DFT results

1. Ir2Ni (Pnma), neutral Ir vacancy (site 2 of 2), 24-atom cell, Ir-rich: GGA-PBEsol formation enthalpy 1.65 eV
2. FeRh₂Al₈ (Immm), (001) facet, 5.3 Å film: r2SCAN+rVV10 (remark: not the ground state) density of states N(E) averaged over approximately EF ± 0.2 eV 0.421 states/eV per atom, largest single-site spin moment (m_max) 1.718 μ_B
3. Ni₃Al (Pmmn), (100) facet, 6.1 Å film: r²SCAN computed energy band gap 0.00 eV [experiment: bulk Ni3Al (Cu3Au type, Pm-3m): band gap 0 eV (a metal, no gap)]
4. CaPtPdAl₂ (P4/nmm), neutral Al vacancy (5-fold site), 30-atom cell, from the pure elements: GGA-PBEsol formation enthalpy 1.88 eV
5. Cs₂TlCl₅ (I4mm), neutral Cl vacancy (1-fold site), 32-atom cell: r2SCAN+rVV10 net spin magnetic moment per cell 1 μ_B, largest single-site spin moment (m_max) 0.242 μ_B
6. Ga₂S₂Se (I4₁md): GW (G0W0 from r2SCAN) computed largest energy gap near the Fermi level 3.914 eV, computed electronic gap between occupied and empty levels 3.914 eV
7. WTlOBr₄ (C2/m): DFT-LDA density of states N(E) averaged over approximately EF ± 0.4 eV 0.577 states/eV per atom
8. La₈Sb₄AsS₃ (C2/m): GGA-PBEsol V/N 29.6 Å³ per atom
9. CoAlGe (P4/nmm), Sn incorporated on the Ge sublattice, 1 in 8: HSE density of states N(E) averaged over approximately EF ± 0.4 eV 0.259 states/eV per atom, degree of spin polarisation around EF 4.16 %, net spin magnetic moment per cell 5.687 μ_B, largest single-site spin moment (m_max) 0.914 μ_B
10. MoCoNi₂Si₅ (Imm2): optPBE-vdW computed energy band gap 0.00 eV
11. La₂AgCu (Pmn2₁), Pt incorporated on the Ag sublattice, 1 in 8: r²SCAN lattice parameter a 4.780 angstrom, b-axis lattice constant 7.672 angstrom, length of lattice vector c 5.809 angstrom, ⟨d⟩ from the doped site to its 9 NNs 3.042 angstrom, atomic volume change ΔΩ/Ω0 -0.725 %
12. ordered Mg₀.₄Zn₀.₆S₀.₈Se₀.₂ (Cm), (010) facet, 7.8 Å film: OFR2 (remark: doubtful: it includes the strain energy of another functional's geometry) surface energy σ 0.55 J m⁻²